First-principles data

breaking of the Si–N bond by an aqueous H2PO4⁻ ion in a Si(OSiH3)3-NHSiH3 cluster representing silicon oxynitride, extra explicit waters: 3, etchant: 1 M, mechanism: associative by PBE0-D3(BJ)/SMD//B3LYP-D4 (remark: this method missed its lab check; ωB97M-V's Si-N barriers are far below those from measured etch rates) -> activation free energy at 25 °C (largest rise from the reactants or any earlier minimum) 59.0 kJ/mol, log10 of the reaction rate per bond in 1/s from the Eyring equation at 25 °C with 1 M etchant 2.5
Si–O bond cleavage by H3PO4 in the low-k organosilicate cluster model Si(CH3)(OH)2-OSiH3 in aqueous solution, extra explicit waters: 2, etchant: 1 M, mechanism: associative by ωB97M-V/SMD//B3LYP-D4 (remark: this method missed its lab check) -> activation free energy at 25 °C (largest rise from the reactants or any earlier minimum) 79.4 kJ/mol, log10 of the reaction rate per bond in 1/s from the Eyring equation at 25 °C with 1 M etchant -1.1, log_10 of the per-bond second-order Eyring rate constant (M⁻¹ s⁻¹) at 25 °C in the dilute limit -1.1
cleavage of the Si–C bond in Si(OH)2F-CH3, a molecular model of low-k organosilicate glass, by the NH2O⁻ ion in water, with 3 extra explicit water molecules and 1 M etchant, via an associative route other than the lowest route identified by DLPNO-CCSD(T)/CBS//B3LYP-D4 plus ωB97M-V/SMD solvation (remark: this method missed its lab check) -> activation free energy at 25 °C (largest rise from the reactants or any earlier minimum) 159.6 kJ/mol
the aqueous cleavage of the Si-C bond of Si(OH)3-CH3 (a cluster model of a low-k organosilicate) by HF2⁻, 4 further explicit waters, etchant at 1 mol/L, an alternative to the lowest path found, direct path with no adduct by LC-ωPBE-D3(BJ)/SMD//B3LYP-D4 (remark: this method missed its lab check) -> activation free energy at 25 °C (largest rise from the reactants or any earlier minimum) 164.0 kJ/mol
H2PO4⁻ attack on a Si(OSiH3)(OH)F-OSiH3 cluster representing SiO2 with Si–O bond rupture in aqueous medium, with 3 extra explicit water molecules and 1 M etchant, via an associative route other than the lowest route identified by ωB97M-V/SMD//B3LYP-D4 (remark: this method missed its lab check) -> activation free energy at 25 °C (largest rise from the reactants or any earlier minimum) 48.8 kJ/mol
aqueous Si–N cleavage of the Si(OH)2F-NHSiH3 cluster model of SiN_x with water as the reactant and NH3 as the promoter, extra explicit waters: 3, etchant: 1 M, mechanism: associative by LC-ωPBE-D3(BJ)/SMD//B3LYP-D4 (remark: this method missed its lab check; ωB97M-V's Si-N barriers are far below those from measured etch rates) -> activation free energy at 25 °C (largest rise from the reactants or any earlier minimum) 40.9 kJ/mol, log10 of the reaction rate per bond in 1/s from the Eyring equation at 25 °C with 1 M etchant 5.6
the aqueous cleavage of the Nb-O bond of NbO(OH)2-ONbO(OH)2 (a cluster model of Nb2O5) by HF, 3 further explicit waters, etchant at 1 mol/L, a path on which the metal first binds the new group by PBE0-D3(BJ)/SMD//B3LYP-D4 (remark: this method missed its lab check; the metal has fewer neighbors than in many solids, so may react far more easily than its film; the metal may hold too few waters; ωB97M-V's barriers on metals are below measured ones; forms with a further bridge, which can be much lower, were left out) -> activation free energy at 25 °C (largest rise from the reactants or any earlier minimum) 28.6 kJ/mol, log10 of the reaction rate per bond in 1/s from the Eyring equation at 25 °C with 1 M etchant 7.8
aqueous oxidation of the Si-H bond of Si-H on the dimer of a nine-atom cage cut from Si(100) and capped with H (a cluster model of silicon) by H2O2 with HCl, 3 more explicit waters, c(etchant) = 1 mol/L, etchant preassembled, oxidation in one step by r²SCAN-D4/SMD//B3LYP-D4 (remark: this method missed its lab check) -> activation free energy at 25 °C (largest rise from the reactants or any earlier minimum) 79.2 kJ/mol, log10 of the reaction rate per bond in 1/s from the Eyring equation at 25 °C with the preassociated etchant complex at 1 M -1.1
the aqueous cleavage of the Si-N bond of SiF3-N(SiH3)2 (a cluster model of silicon nitride) by H3PO4, 4 further explicit waters, etchant at 1 mol/L, associative path by PBE0-D3(BJ)/SMD//B3LYP-D4 (remark: this method missed its lab check; ωB97M-V's Si-N barriers are far below those from measured etch rates) -> activation free energy at 25 °C (largest rise from the reactants or any earlier minimum) 30.8 kJ/mol, log10 of the reaction rate per bond in 1/s from the Eyring equation at 25 °C with 1 M etchant 7.4
aqueous cleavage of the Si-C bond of Si(OH)2-CH2 in the ring Si(OH)2CH2(SiH2CH2) (a cluster model of SiC or SiCO) by OH⁻, extra explicit waters: 3, etchant: 1 M, mechanism: associative by ωB97M-V/SMD//B3LYP-D4 (remark: this method missed its lab check) -> activation free energy at 25 °C (largest rise from the reactants or any earlier minimum) 46.7 kJ/mol, log10 of the reaction rate per bond in 1/s from the Eyring equation at 25 °C with 1 M etchant 4.6, log_10 of the per-bond second-order Eyring rate constant (M⁻¹ s⁻¹) at 25 °C in the dilute limit 4.9
aqueous-phase hydrolysis of the Zr-O linkage by H3O⁺ in the ZrF3-OZr(OH)3 cluster representing ZrO2, reactants plus 3 explicit H2O, etchant conc. 1 M, hydrolysis route by LC-ωPBE-D3(BJ)/SMD//B3LYP-D4 (remark: this method missed its lab check; the metal has fewer neighbors than in many solids, so may react far more easily than its film; the metal may hold too few waters; ωB97M-V's barriers on metals are below measured ones; forms with a further bridge, which can be much lower, were left out) -> activation free energy at 25 °C (largest rise from the reactants or any earlier minimum) 53.6 kJ/mol, log10 of the reaction rate per bond in 1/s from the Eyring equation at 25 °C with 1 M etchant 3.4
the aqueous cleavage of the Ge-Ge bond of Ge(GeH3)2(OH)-GeH3 (a cluster model of germanium) by water (helped by H3PO4), 3 further explicit waters, etchant at 1 mol/L, direct path with no adduct by PBE0-D3(BJ)/SMD//B3LYP-D4 (remark: this method missed its lab check; ωB97M-V's barriers for Ge and SiGe are far above those from measured etch rates) -> activation free energy at 25 °C (largest rise from the reactants or any earlier minimum) 141.3 kJ/mol, log10 of the reaction rate per bond in 1/s from the Eyring equation at 25 °C with 1 M etchant -12.0
the aqueous cleavage of the Si-Si bond of SiF3-SiH2OH (a cluster model of silicon) by F⁻, 3 further explicit waters, etchant at 1 mol/L, associative path by r²SCAN-D4/SMD//B3LYP-D4 (remark: this method missed its lab check) -> activation free energy at 25 °C (largest rise from the reactants or any earlier minimum) 87.1 kJ/mol, log10 of the reaction rate per bond in 1/s from the Eyring equation at 25 °C with 1 M etchant -2.5
neutral aqueous hydrolysis of Al(OH)2(H2O)–PH2 (a cluster mimicking AlP) at the Al–P bond, hydrolysis pathway, in pure water, 3 extra water molecules treated explicitly by DLPNO-CCSD(T)/CBS//B3LYP-D4 plus ωB97M-V/SMD solvation (remark: this method missed its lab check; the metal has fewer neighbors than in many solids, so may react far more easily than its film; the metal may hold too few waters; ωB97M-V's barriers on metals are below measured ones) -> activation free energy at 25 °C (largest rise from the reactants or any earlier minimum) 51.4 kJ/mol, lg(k/s⁻¹) per bond from Eyring theory in pure H2O at 25 °C 3.8
H2O cleavage of the Si–O bond of Si(OH)2–O within the ring Si(OH)2O(SiH2O)2, a strained SiO2 model cluster, with NH3 assistance in aqueous solution, with 3 extra explicit water molecules and 1 M etchant, via an associative route other than the lowest route identified by PBE0-D3(BJ)/SMD//B3LYP-D4 (remark: this method missed its lab check) -> activation free energy at 25 °C (largest rise from the reactants or any earlier minimum) 54.1 kJ/mol
oxalic-acid wet-etch step that breaks the Zn-O bond of Zn(OH)(H2O)2-OZn(OH)(H2O)2 in water (cluster model of an IGZO- or ITO-type oxide of In, Ga, Zn or Sn), plus 3 explicit H2O, etchant conc. 1 M, route beginning with attachment of the incoming group to the metal by ωB97M-V/SMD//B3LYP-D4 (remark: this method missed its lab check; the metal has fewer neighbors than in many solids, so may react far more easily than its film; the metal may hold too few waters; ωB97M-V's barriers on metals are below measured ones; forms with a further bridge, which can be much lower, were left out) -> activation free energy at 25 °C (largest rise from the reactants or any earlier minimum) 38.2 kJ/mol, log10 of the reaction rate per bond in 1/s from the Eyring equation at 25 °C with 1 M etchant 6.1